DFT results

Formula  Space group  Functional  Remark  Computed band gap [eV]  observed
tetragonal MgKAs  P4/nmm  HSE06  -  1.96  -
wurtzite-derived Mg₂SbN₃  -  r²SCAN  -  1.98  -
orthorhombic Bi₂CdO  Pmna  r²SCAN  -  0.00  -
orthorhombic AlZr₅Ge₂N  Cmcm  r²SCAN  -  0.00  -
trigonal ordered PbAs₀.₂₅P₀.₇₅  P3̄  HSE06  -  0.86  -
orthorhombic Mg₃As₂  Fdd2  DD-r2SCANH with spin-orbit coupling  -  1.94  Mg3As2 (cubic, Ia-3): band gap = 2.6 eV
BiMgCdAlTe2  Imm2  HSE06  -  0.50  -
Ta3SiN4  Pm-3m  r²SCAN  -  0.00  -
orthorhombic Cu₂SrO₄  Ibam  r2SCAN+U  -  1.06  -
monoclinic InPSe₂S₂  C2  an optimally tuned hybrid with spin-orbit coupling  -  3.26  -
PbSb2Te4  R-3m  HSE06  -  0.61  -
trigonal AlN  P3m1  DD-RSH-CAM  -  5.15  AlN (phase not stated): band gap = 6.08 eV (2 K, strain-free, from free exciton energies)
rhombohedral ZnSiF₆  R3̄  DD-r2SCANH with spin-orbit coupling  -  12.77  -
Ta6AuIn  F4132  r²SCAN  -  0.00  -
rhombohedral Ca₃Li₄O₅  R3̄m  HSE06  -  5.69  -
monoclinic ordered Al₂Se₀.₅S₂.₅  C2  HSE06  -  3.10  -
Rb4Pt3S5  Fmmm  r²SCAN  -  1.14  -
SrDyAuSe3  Pnma  HSE06  4f levels left out  1.99  -
rhombohedral Sn₂O₃  R3̄  HSEsol  -  3.38  -
rhombohedral In₂BaP₂  R3̄m  HSE06  -  0.70  -
Cs4Te3S3  P1  an optimally tuned hybrid with spin-orbit coupling  -  2.30  -
hexagonal VMg₂N₂F  P6₃/mmc  HSE06  -  1.33  -
cubic CuMgGe  F4̄3m  PBEsol  -  0.00  -
monoclinic Sc₄MgLi₂Si₈O₂₄  C2/m  HSE06  -  6.45  -